{"compound": "monoclinic Fe5Ga", "space_group": "#12", "system": "+0.8% strain applied along the [010] axis", "method": "DFT-r2SCAN", "longest Fe bond length in the first coordination shell [Å]": 2.956, "mean lateral strain ε_lat [%]": -0.199}